Calculated properties

Within r2SCAN, the (01-12) Al8Ca3Sc surface [R3m] (outermost layer 2 Ca, subsurface 2 Al and, on the other side, outermost layer 6 Al, subsurface CaSc) is found to have a mean surface energy of 1.05 J/m² and a mean tensile surface stress averaged over directions of 1.5 N/m.